- NaBS2 (R-3c), (12-32) surface: DFT-r2SCAN (remark: perhaps lowered by a distortion) E$_{surf}$ 0.24 J/m^2
- TiNb5C5 (Cm): DFT-r2SCAN shear elastic modulus 172 GPa, Young modulus 419 GPa
- Mg3ZnTe4 (I-42m): r2SCAN+rVV10 formation energy -0.89 eV per atom
- BaPd2In5 (Immm), (103) surface: DFT-r2SCAN (remark: on (103), S next to Ba and Pd, H to Pd) dissociation barrier of adsorbed H$_2$S (r2SCAN) 0.31 eV, DFT-r2SCAN energy of side-by-side H$_2$S dissociation products -0.77 eV, TS energy for H$_2$S bond scission calculated with the r2SCAN meta-GGA -0.183 eV
- BiB31N32 (Imm2): HSE06+D3 theoretical band-gap energy 1.81 eV
- Rh2Ta9S6 (P-62m), (10-10) surface: the study of adsorption in BEEF-vdW (on RPBE's structures) BEEF-vdW ensemble uncertainty in the H adsorption energy 0.10 eV
- Chevrel phase InMo$_6$Se$_8$ (#148): DFT-r2SCAN bulk elastic modulus 37 GPa
- TiCoSi (Pnma): DFT-r2SCAN formation energy -0.76 eV per atom
- nickel arsenide (Ni$_2$As) (#36), (112) slab, non-spin-polarized: DFT-r2SCAN E$_{surf}$ 1.27 J/m^2
- AgIn$_2$AsTe$_2$ (#119): DFT-r2SCAN formation energy -0.37 eV per atom
- magnesium cadmium zinc selenide (Mg$_2$CdZnSe$_4$) (#121): HSE06 with spin-orbit coupling theoretical band-gap energy 2.58 eV
- orthorhombic CaHfO$_3$ (#62): DFT-r2SCAN elongation of the equilibrium crystal habit 1.04, flatness of the Wulff construction 1.009, dominant facet family's share of the equilibrium crystal shape (ECS) area 41 %, average surface energy γ$_{avg}$ of the Wulff particle 1.45 J/m^2, E$_f$ of a 5 nm nanoparticle -3.507 eV per atom, degree of sphericity of the equilibrium crystal habit 0.94
- zirconium lead telluride (Zr$_5$Pb$_3$Te) (#193): DFT-r2SCAN shear elastic modulus 57 GPa, Young modulus 144 GPa
- intermetallic Y$_3$In (#194): r2SCAN+rVV10 formation energy -0.36 eV per atom
- cesium mercury telluride (Cs$_2$HgTe) (#225), neutral tellurium vacancy (VTe), Te-rich limit: r2SCANh defect formation energy 3.66 eV
- nickel germanide (Ni$_7$Ge$_4$) (#63), (130) slab, non-spin-polarized: DFT-r2SCAN workfunction 4.96 eV
- PdSbO$_4$ (#109): DFT-r2SCAN volume per atom 11.6 Å³/atom
- calcium nickel platinum fluoride (Ca$_8$NiPt$_7$F$_{48}$) (#148), (0001) slab, non-spin-polarized: DFT-r2SCAN (remark: may be polar) E$_{surf}$ 0.82 J/m^2
- intermetallic BaPd$_3$Ag$_2$(041) surface (#65): DFT-r2SCAN E$_{surf}$ 1.04 J/m^2
- CrB-type NiB(100) surface: DFT-r2SCAN (remark: on (100), next to B and Ni, at a higher saddle than the lowest, with the bond at 1.20 Å) TS energy for N$_2$ bond scission calculated with the r2SCAN meta-GGA 1.017 eV
- lithium nickel germanide (Li$_3$Ni$_4$Ge$_2$) (#164), double counting: fixed, kelvin: 600: r2SCAN+DMFT at 600 K with a fixed double counting, paramagnetic E$_g$ (DMFT, paramagnetic) 0.0 eV, mass renormalisation factor within DMFT 1.30, linear specific-heat coefficient γ (DMFT, per f.u.) 15.3 mJ/(mol K²), maximum single-axis long-lived local moment of the paramagnetic phase from DMFT 0.07 Bohr magnetons, maximum DMFT instantaneous local moment √⟨m_z²⟩ 0.96 Bohr magnetons
- CaZr(BO$_3$)$_2$(01$\bar{1}$2) surface (#148): DFT-r2SCAN E$_{surf}$ 0.76 J/m^2
- ZnGa2GeN4 (I-42m), neutral Ga vacancy: r2SCAN with the RPA's correction V_Ga formation energy (RPA-corrected) 8.22 eV
- Zr$_3$AsO (#63): DFT-r2SCAN volume per atom 16.6 Å³/atom